Simulation summary

As measured, SiO2 (phase not stated) has a mean surface energy of 0.287 J/m² (surface free energy in vacuo). With HSE06 hybrid DFT, we obtain for a (101) slab of stishovite (SiO$_{2}$) (P4$_{2}$/mnm, No. 136) (9.0 Å film) a surface energy of 2.03 J/m2.
With DFT (PBEsol), we obtain for the (11-20) surface of InAlBP3 (P3m1) (7.4 Å film) a surface energy of 0.47 J/m2.
With HSE06 hybrid DFT, we obtain for the (110) surface of NiAgAl2 (P4/mmm) (10.2 Å film) (remark: doubtful: it includes the strain energy of another functional's geometry) a surface energy of 1.31 J/m2.
With HSE06 hybrid DFT, we obtain for the (11-20) surface of Mg4Pt2PdAg (R-3m) (9.0 Å film) (remark: doubtful: it includes the strain energy of another functional's geometry) a surface energy of 1.10 J/m2.
Calculations on the Ta$_{2}$AuAl (100) surface (I4/mmm, No. 139) (3.9 Å film) with r2SCAN meta-GGA yield a surface energy of 2.22 J/m2.
Calculations on the RbLiRhF$_{6}$ (11$\bar{2}$0) surface (P312, No. 149) (7.9 Å film) with DFT (PBEsol) yield a surface energy of 0.75 J/m2.
With DFT (PBEsol), we obtain for the zinc-blende BePo (110) surface (6.2 Å film) a surface energy of 0.43 J/m2.
In experiments on Sn (I41/amd), the mean surface energy is 0.685 J/m² (at the melting point). Calculations on the bct Sn (101) surface (I4/mmm, No. 139) (15.4 Å film) with DFT-LDA (remark: doubtful: it includes the strain energy of another functional's geometry) yield a surface energy of 0.50 J/m2.
With r2SCAN+SOC, we obtain for the HgSnBi$_{2}$ (110) surface (Fm$\bar{3}$m, No. 225) (8.1 Å film) (remark: doubtful: it includes the strain energy of another functional's geometry) a surface energy of 0.23 J/m2.
With HISS, we obtain for the (101) surface of CaPd4In2 (I4/mcm) (11.6 Å film) (remark: doubtful: it includes the strain energy of another functional's geometry) a surface energy of 1.13 J/m2.
With PET-OMat-S (machine-learned potential), we obtain for the HfNi$_{2}$B$_{2}$ (100) surface (I4/mmm, No. 139) (6.8 Å film) a surface energy of 2.74 J/m2.
Calculations on the (110) surface of Sc3PdO (Cmcm) (6.4 Å film) with r2SCAN meta-GGA yield a surface energy of 1.41 J/m2.
Calculations on the (100) surface of Sc2Te (C2/m) (22.5 Å film) with PET-MAD-S 1.6 (machine-learned potential) yield a surface energy of 0.59 J/m2.
With DFT (PBEsol), we obtain for the Li$_{2}$SiO$_{3}$ (110) surface (Cmc2$_{1}$, No. 36) (9.3 Å film) a surface energy of 0.97 J/m2.
Calculations on the (010) surface of Pb4SnSe2Te3 (Imm2) (9.5 Å film) with DFT-LDA (remark: doubtful: it includes the strain energy of another functional's geometry) yield a surface energy of 0.28 J/m2.
With r2SCAN meta-GGA, we obtain for the (110) surface of Nb5Ru3 (P4/mmm) (9.0 Å film) a surface energy of 2.25 J/m2.